crystal; symmetry; functional; density of states within about 0.2 eV of the Fermi level [states/eV per atom]
PdPb2; I4/mcm; r2SCAN meta-GGA; 0.478